According to HSE06 (relaxed in HSE06), O-site vacancy in a low-density amorphous InGaZnO4 model (4.75 g/cm³) (168-atom model no. 7) (remark: a learned potential made the glass; not checked against measurements) has a long-range migration barrier from the deepest site (charge +2) of 1.62 eV.